First-principles data

According to PET-OMAD-S (machine-learned potential), YTaC2 (space group #166) has a C44 of 178.9 GPa.